Calculated properties

MnPtNi<sub>2</sub> [C2/m, No. 12]
functional: SOGGA
magnetic moment per atom: 1.14 μ_B/atom

Fe<sub>2</sub>Al<sub>3</sub> [P-3m1, No. 164], fixed Fe<sub>2</sub>Ga<sub>3</sub> cell
functional: MS-PBEl
magnetic moment per atom: 0.79 μ_B/atom

GdRbS<sub>2</sub> [R-3m, No. 166]
functional: B1WC
magnetic moment per atom: 1.75 μ_B/atom

Nb2Co3NiSi4 [C222]
functional: PBEsol
magnetic moment per atom: 0.03 μ_B/atom

NaTbO2 [I41/amd], +0.5% biaxial strain in the (001) plane
functional: HSE06
magnetic moment per atom: 1.50 μ_B/atom

Li<sub>3</sub>InMn<sub>4</sub>Sn<sub>4</sub> [I4mm, No. 107]
functional: HSE06
magnetic moment per atom: 1.41 μ_B/atom

SmOsGe3 [I4mm], on the lattice of LaOsGe3
functional: optB88-vdW+U
magnetic moment per atom: 1.18 μ_B/atom

Ti<sub>4</sub>S<sub>3</sub>O<sub>3</sub> [C2, No. 5]
functional: AM05+U
magnetic moment per atom: 0.35 μ_B/atom